{"compound": "Cu2HgAl2S5", "space_group": "P1, No. 1", "system": "Cm order with 37% unlike pairs", "method": "MACE-MPA-0 (machine-learned potential)", "remark": "doubtful: it relaxed to a cell whose proportions differ from the given one's by over 8%", "configurational energy relative to the ordered Cm structure containing 68% unlike pairs [meV atom⁻¹]": 87.75}